1. bixbyite indium(III) oxide (space group #206), cadmium dopant on an indium site, on the 24d site with 6 O neighbours at a mean 2.19 Å: DFT (r2SCAN) (remark: this charge state isn't settled) Q_Bader(Cd), q = +1 1.42 e, Q_Bader(Cd), q = -1 1.30 e
2. dried amorphous SiO2, with strained, exposed Si and 1.4 free OH per nm², reaction SiHCl3 → SiCl3* + H*, 1.45 nm² cell: ωB97M-V//r2SCAN+rVV10 (remark: r2SCAN+rVV10 missed its lab check on barriers; one patch of a glass that a learned potential made; the slab has a lower form) barrier height measured from the adsorbed state 0.78 eV, ΔETS (vs. separated reactants) 0.15 eV
3. cell of 16 TiO2 units in the α-PbO2 structure with 1 Ti exchanged for Al and 1 O for Cl, lowest arrangement found, stress-free: DFT (PBEsol) (remark: the same calculation in r2SCAN+rVV10 missed its lab check; the rutile cell can't hold a distortion that may lower it; these methods wrongly put other TiO2 phases below rutile; the α-PbO2-type cell's phonons weren't tested) ΔE vs. rutile 2.6 meV per formula unit
4. elementary step MoOBr4* + * → MoBr4* + O* on tetragonal MoSi2(112) with Si termination: harmonic transition-state theory on rev-vdW-DF2 (remark: this method missed its lab check on barriers; the surface itself rearranges; a lower path, on which other bonds change too, may exist; only an estimate, as no saddle converged) decadic logarithm of the forward rate coefficient in s⁻¹ at 200 °C 8.7, decadic logarithm of the forward rate coefficient in s⁻¹ at 300 °C 9.3, decadic logarithm of the forward rate coefficient in s⁻¹ at 400 °C 9.7
5. H/Si(100)-(2×1) (1 ML, one H per dimer atom), Si atom (in Cl5Si2; bonded to 3 Cl and Si) of the adsorbed product of the step Si-H* + Si2Cl6 → Si-Si(SiCl3)Cl2* + HCl (SiCl3 = trichlorosilyl), coverage 0.85 per nm²: r2SCAN ΔSCF on r2SCAN+rVV10 geometries (remark: its lab check passed, but had no case like this; the product may have lower forms) Si 2p3/2 BE (vs. E_vac of the adsorbate-free surface, one-point calibration to experiment) 107.45 eV, ΔBE(Si 2p3/2) vs. the substrate peak 3.60 eV, Si 2p3/2 core-level shift excluding final-state screening, relative to the same line of the substrate 2.36 eV, final-state term of ΔEB(Si 2p3/2) relative to the substrate peak 1.24 eV
6. amorphous InGaZnO4, Zn atom (neighbours O at 1.96, 2.01, 2.04 and 2.21 Å; H at 1.66 Å; nearest metal Ga at 2.91 Å; 1.66 Å from the defect) at interstitial H (charge 0; as H on metal; nearest metals Zn at 1.7 Å, Ga at 2.4 Å, In at 2.7 Å, Zn at 2.8 Å and Ga at 2.9 Å): HSE06 on r2SCAN geometries (remark: a learned potential made the glass; the structure isn't a minimum in HSE06; the isotropic part lacks core polarization; this form is never the stable one in HSE06) isotropic HFCC of ⁶⁷Zn 12.8 MHz, principal ⁶⁷Zn hyperfine coupling constant of smallest magnitude -7.4 MHz, ⁶⁷Zn hyperfine principal value (intermediate in magnitude) 12.8 MHz, principal ⁶⁷Zn HFCC (largest in magnitude) 32.9 MHz
7. reaction ZnHI(g) → ZnH(g) + I(g): B2GP-PLYP-D3(BJ)//ωB97X-D3(BJ) (remark: not checked against measurements) bond cleavage energy at 0 K 3.39 eV
8. H_O (one H on an O site) in amorphous In-Ga-Zn oxide with In:Ga:Zn = 1:1:2, mean over sites: DD-PBE0 + transition-state theory with r2SCAN prefactors (remark: a learned potential made the glass; not checked against measurements) log10 rate constant (s⁻¹) at 100 °C for M–H → M′–H transfer over the lowest barrier, q = +1 -11.1, log10 rate constant (s⁻¹) at 250 °C for M–H → M′–H transfer over the lowest barrier, q = +1 -4.1, log10 rate constant (s⁻¹) at 400 °C for M–H → M′–H transfer over the lowest barrier, q = +1 -0.2
9. aqueous Zr–N bond cleavage by H2O2 (O–O bond intact) in the Zr(OH)3-NHZr(OH)3 cluster model of an oxidized zirconium nitride surface, 3 further explicit waters, etchant at 1 mol/L, a path on which the metal first binds the new group: ωB97M-V/C-PCM//B3LYP-D4 (remark: this method missed its lab check; the change with temperature is unreliable; the metal has fewer neighbors than in many solids, so may react far more easily than its film; the metal may hold too few waters; ωB97M-V's barriers on metals are below measured ones; forms with a further bridge, which can be much lower, were left out) decadic logarithm of the Eyring–Polanyi rate per bond in s⁻¹ at 80 °C with etchant at 1 mol dm⁻³ 1.9
10. amorphous hydrogenated silicon carbonitride (a-SiCN:H) containing 39 at.% hydrogen (Si36N22C28H54 model), reaction Si-CH3 + HCl → Si-Cl + CH4 of one molecule with one Si-CH3 bond, at the bond with the lowest transition state found: r2SCAN+rVV10 (remark: barely checked against measurements; the glass is a bond-switching model; probably about 0.2 eV too low, to judge by coupled cluster on molecules; a higher saddle may lie on the way) barrier height from the molecule's lowest-energy configuration adjacent to the bond 0.85 eV
11. a free-standing (111) film of 8 cation layers cut from cubic P-43m ZrO2, bare, held to its symmetry: r2SCAN+rVV10 (remark: not checked against measurements; keeps its phase only while its symmetry is held) average net cation charge from Bader analysis in cation layer 7, counted from the termination with the higher vacuum level 2.70 e, average net cation charge from Bader analysis in cation layer 8, counted from the termination with the higher vacuum level 2.68 e
12. hexagonal BaAu2 (space group #191), r2SCAN structure: DFT (r2SCAN) average carrier speed at the Fermi level 8.66 ×10⁵ m/s
13. decomposition of surface-bound MoBr4 to surface-bound MoBr3 and bromine adatom on Mo(321): optB88-vdW//rev-vdW-DF2 (remark: this method puts whole depositions too far uphill) reaction energy at infinite separation of the adsorbed species -0.33 eV
14. bare Cu(111), reaction RuO4 → RuO3* + O* at a full inhibitor layer of ethanol (bound by EtOH → C2H5O* + ½ H2; 4.7 per nm²), 1.48 nm² cell, gas at 10 Pa: transition-state theory on optB88-vdW//r2SCAN+rVV10 (remark: not checked against measurements; from a constrained structure, not a true saddle; the inhibitors move aside, over an unknown barrier; the product can fall back, so it assumes a further step that takes 1 s; with estimated vibrations) lg(r_net / s⁻¹) per site, competing pathways excluded, T = 150 °C -2.9, lg(r_net / s⁻¹) per site, competing pathways excluded, T = 250 °C -2.2, lg(r_net / s⁻¹) per site, competing pathways excluded, T = 350 °C -1.7
15. the aqueous cleavage of the Ta-O bond of TaO(OH)2-OTaO(OH)2 (a cluster model of Ta2O5) by two HF, 3 further explicit waters, etchant at 1 mol/L, its parts already together, a path on which the metal first binds the new group: ωB97M-V/SMD//B3LYP-D4 (remark: this method missed its lab check; in ωB97M-V/SMD it lies below a neighboring minimum, so is no barrier from that side; includes the metal's uptake of water; the metal may hold too few waters; forms with a further bridge, which can be much lower, were left out) ΔG‡ of TS3 (step with 2 H transfers) with respect to the separated reactants at 25 °C -104.0 kJ/mol, TS6 Gibbs energy vs. free reactants (Ta-O bond rupture, 25 °C) -114.3 kJ/mol
16. SiFI_ad → SiI_ad + F_ad on TiSi2(021) (C49 phase, Si termination, axes b > c > a): r2SCAN+rVV10//rev-vdW-DF2 (remark: the same calculation in rev-vdW-DF2 missed its lab check) forward barrier Ea,fwd, referenced to the adsorbed reactant 0.92 eV
17. uncovered (0001) face of ruthenium, C atom (bonded to H and 2 C, and to Ru of the surface; one of 4 alike) of intact adsorbed MgCp2, coverage 0.99 per nm²: r2SCAN ΔSCF on r2SCAN+rVV10 geometries (remark: not checked against measurements; partly dissociated, with a bond stretched by over 18%) core-level C 1s binding-energy shift (relative to C bonded to H, 2 C and Mg in gaseous MgCp2, after adding the adsorbate-free surface's work function) -0.89 eV, initial-state part of the C 1s shift (relative to C bonded to H, 2 C and Mg in gaseous MgCp2, after adding the adsorbate-free surface's work function) 1.84 eV, final-state (screening) part of the C 1s shift (relative to C bonded to H, 2 C and Mg in gaseous MgCp2, after adding the adsorbate-free surface's work function) -2.73 eV
18. ZrO2 in the antipolar Pbca structure, dual-substituted on the cation sublattice with 12.5% Y and 12.5% Ta, stress-free, one quasi-random Zr24Y4Ta4O64 cell: HSE06 on r2SCAN+rVV10 geometries (remark: not checked against measurements) top of the occupied states relative to that of the polar Pca2_1 phase, anion-aligned -0.06 eV, E_CBM − E_CBM(polar Pca21 phase), aligned at the anions -0.18 eV
19. zinc-blende boron nitride, tungsten dopant on a boron site, charge +1, 2 unpaired electrons, no free-carrier scattering: r2SCAN + T-matrix and Boltzmann transport (remark: this method missed its lab check on dopants that give free carriers; the defect's scattering is probably a little low; leaves out scattering by the defect's spin or reorientation) critical defect density nc for a 10% loss of lattice thermal conductivity (LTC) at 300 K 2.9e+18 per cm³, critical defect density nc for a 50% loss of lattice thermal conductivity (LTC) at 300 K 4.5e+19 per cm³
20. hexagonal cobalt (space group #194), free-standing (0001) slab, 2.97 nm thick,, 15 atomic layers: r2SCAN on rescaled PBEsol geometries largest local magnetic moment on any atom 1.88 μ_B, minimum atomic magnetic moment m_min (negative when opposite to the largest moment) 1.79 μ_B, signed sum of atomic magnetic moments in the 15-atom cell 27.23 μ_B
21. gas-phase oxidative addition Pt(CH3)2(cod) + HCl → PtH(CH3)2(cod)Cl, cod: 1,5-cyclooctadiene: PW6B95-D3(BJ)//ωB97X-D3(BJ) (remark: the same calculation in ωB97M-V missed its lab check on transition metals' reaction enthalpies; a species has a lower, rearranged form; the path may end in a higher isomer of the product) ΔrH(298 K) -7.4 kJ/mol
22. decomposition of chemisorbed or physisorbed AlF3 to surface-bound AlF2 and F on Al/Rh-terminated RhAl(110): rev-vdW-DF2 (remark: this method puts whole depositions too far uphill) reaction energy at infinite separation of the adsorbed species 0.57 eV
23. cubic diamond (carbon), indium-vacancy complex, in the lowest form on its migration path: hybrid DFT (HSE06) (remark: the same calculation in r2SCAN missed its lab check) lowest principal elastic dipole moment at charge +1 and EF = Ev (positive sign: defect expands the lattice) 2.6 eV, middle eigenvalue of the elastic dipole tensor, charge state +1, EF at the valence band maximum (positive for lattice expansion) 38.3 eV, largest principal value of the elastic dipole tensor in charge state +1 with the Fermi level at the VBM (positive for lattice expansion) 38.3 eV
24. gas-phase dissociation CrCp⁺ → Cr + Cp⁺: ωB97M-V//ωB97X-D3(BJ) (remark: not checked against measurements) fragmentation energy at 0 K 4.56 eV
25. wurtzite GaN doped with 41.7% Sc on the cation sites, with the dopants aligned in continuous columns along the c axis, stress-free, Ga28Sc20N48 cell, uniform polarization reversal through the layered hexagonal structure: r2SCAN+rVV10 saddle-point volume per cation site 23.77 Å^3, c/a ratio at the transition state 1.297, calculated VBM–CBM gap (at the transition state) 1.95 eV
26. organosilicate glass (SiCOH) with CH3/Si = 1/3 (Si30C10O55H30 model), one Cl2 molecule, at one cell's bottleneck, centred 1.67 Å from the nearest atom of the undisturbed glass, closest contact Cl to H 2.56 Å: rev-vdW-DF2 on r2SCAN+rVV10 geometries (remark: not checked against measurements; the glass is a bond-switching model; the top is approximate, as no saddle converged) percolation barrier for permeation through the glass, measured from the free gas -0.02 eV, Ea for diffusion (highest transition state on the easiest route through the glass vs. the most stable site) 0.45 eV
27. zinc-blende InP (space group F-43m), La on In's site, neutral: DFT (r2SCAN) La off-centering distance d_off 0.00 Å
28. N at the coincidence interface of Mo(110) with N-terminated wurtzite AlN(000-1), one solute atom per 0.84 nm², matched at 6:5 surface cells, rotated by 19.5°, AlN strained by 1.4% and -0.6%: RPBE (remark: the same calculation in r2SCAN missed its lab check; an idealized interface, with no sites tried inside the AlN) Rice-Wang strengthening energy per solute atom (positive = strengthening, negative = embrittling), solute remaining on the Mo surface -0.96 eV
29. an O vacancy with added N near the interface of amorphous HfO2 on amorphous InGa3Zn2O8, 2.5 Å into the amorphous InGa3Zn2O8 from interface 1: DFT (r2SCAN) (remark: one site in one model; includes a wider rearrangement of the stack; a lower structure may be missing; its depth differs with its charge; not checked against measurements) passivation energy with respect to molecular N2 for EF at midgap of amorphous InGa3Zn2O8 (exothermic < 0) 1.12 eV, reaction energy of passivation by NH3 with release of 3/2 H2, Fermi level at midgap of amorphous InGa3Zn2O8 (negative = exothermic) 2.11 eV
30. amorphous hydrogenated silicon carbonitride (a-SiCN:H) containing 21 at.% hydrogen (Si46N32C26H28 model), reaction Si-H + NH3 → Si-NH2 + H2 of one molecule with one Si-H bond, at one 1.48 Å bond picked as typical, with the attacked Si bonded to 1 H, 1 N and 2 C, and the leaving H to 1 Si: PBE0-D3(BJ) on r2SCAN+rVV10 geometries (remark: the glass is a bond-switching model; this glass's gap and easiest reactions may be those of defects) calculated gamma-point energy gap of the simulation cell before exposure to the molecule 4.65 eV, calculated band gap Eg of the simulation cell (Γ point, pre-reactive complex) 4.65 eV, calculated HOMO–LUMO gap of the transition-state cell at Γ 4.68 eV, calculated product-state energy gap of the cell at the Gamma point 4.64 eV
31. Hf0.5Zr0.5O2:Mg (Pca2₁, 3.12% cation-site substitution, 1.56% of O sites vacant for charge balance), (001) film at -1% biaxial strain, one quasi-random Zr16Hf15MgO63 cell: r2SCAN+rVV10 (remark: not checked against measurements) unit-cell edge length a 5.189 Å, unit-cell edge b 4.988 Å, unit-cell dimension along the c axis 5.107 Å
32. gaseous [LiCl]2: PBE0-D3(BJ) total dipole moment 0.01 D, HOMO level -8.05 eV, calculated energy difference between the LUMO and the HOMO 7.24 eV, ZPVE 13.3 kJ/mol, absolute entropy at 298 K (standard state) 291 J/(mol K), harmonic wavenumber of the strongest infrared band 531 cm^-1